First-principles data

We ran N12 on RuMgO$_{3}$ [P6$_{3}$22] and found that its elastic-constant Debye temperature T$_{D}$ is 534.8 K.
When Zn$_{2}$Au$_{2}$Pd$_{5}$ [C2/m] is calculated with GGA-PBEsol, the elastic-constant Debye temperature T$_{D}$ is 271.8 K.
When Ba2SeH2 [P-3m1] is calculated with GGA-PBEsol, the elastic-constant Debye temperature T$_{D}$ is 227.8 K.
We ran GGA-PBEsol on Au3In2Sb [Cmcm] and found that its elastic-constant Debye temperature T$_{D}$ is 159.7 K.
When Zn2SnSiN4 [Pmn21] is calculated with GGA-PBEsol, the elastic-constant Debye temperature T$_{D}$ is 562.0 K.
We ran PET-OMAD-S (machine-learned potential) on CdMgSSe [Cm] and found that its elastic-constant Debye temperature T$_{D}$ is 217.7 K.
We ran MACE-MPA-0 (machine-learned potential) on Ga4AlAs5 [Imm2] and found that its elastic-constant Debye temperature T$_{D}$ is 307.2 K.
We ran GGA-PBEsol on SrPdO3 [Cmcm] and found that its elastic-constant Debye temperature T$_{D}$ is 476.9 K.
We ran PET-OMat-S (machine-learned potential) on SrAu2SiTe3Se [P1] and found that its elastic-constant Debye temperature T$_{D}$ is 113.3 K.
When Rh$_{3}$Sr$_{2}$Sb$_{4}$ [Fmmm] is calculated with GGA-PBEsol, the elastic-constant Debye temperature T$_{D}$ is 253.5 K.
When GaWSrO$_{5}$ [C2/c] is calculated with GGA-PBEsol, the elastic-constant Debye temperature T$_{D}$ is 366.4 K.
When Sr$_{3}$BaSb$_{4}$H$_{4}$ [P1] is calculated with PET-OMat-S (machine-learned potential), the elastic-constant Debye temperature T$_{D}$ is 196.2 K.
We ran PET-OMat-S+D3(BJ) (machine-learned potential) on ZnAu$_{2}$SiSe$_{4}$ [Pmn2$_{1}$] and found that its elastic-constant Debye temperature T$_{D}$ is 161.0 K.
When Al$_{4}$SrBaO$_{8}$ [P1] is calculated with rigid-ion Morse (force field), the elastic-constant Debye temperature T$_{D}$ is 414.9 K.
We ran GGA-PBEsol on PbMgSe$_{2}$ [R3m] and found that its elastic-constant Debye temperature T$_{D}$ is 225.2 K.
We ran GGA-PBEsol on CoPTe [Pca2$_{1}$] and found that its elastic-constant Debye temperature T$_{D}$ is 474.1 K.